Simulation summary

tetragonal lanthanum oxide chloride by PET-OMAD-S (machine-learned potential) (remark: without LO-TO splitting) → highest Γ-point phonon frequency 387 cm^-1
hexagonal MoTiN2 (space group P-6m2), constrained to the HfTiN2 lattice by DFT (PBEsol) (remark: without LO-TO splitting) → highest Γ-point phonon frequency 590 cm^-1
cubic BaZn (space group Pm-3m) by DFT (PBEsol) (remark: without LO-TO splitting) → highest Γ-point phonon frequency 108 cm^-1
δ-tungsten monocarbide, (10-10)-plane biaxial strain: +0.75% by DFT (PBEsol) (remark: without LO-TO splitting) → highest Γ-point phonon frequency 613 cm^-1